DFT results

With hybrid DFT (HSE06), we obtain for carbon-site chlorine complexed with silicon-site phosphorus in 4H-SiC [P6₃mc, no. 186] (4H polytype, charge +1, spin 1/2, on the hexagonal site of C and the hexagonal site of Si, about Cs symmetry, nucleus: C with 4 Si at 1.88 to 1.90 Å, 4.4 Å from the atom with the most spin) a principal ¹³C hyperfine value (smallest in size) of 22.1 MHz, a principal ¹³C hyperfine value (middle in size) of 22.2 MHz, a principal ¹³C hyperfine value (largest in size) of 26.5 MHz and a core-polarization part of the isotropic ¹³C hyperfine coupling of -0.96 MHz.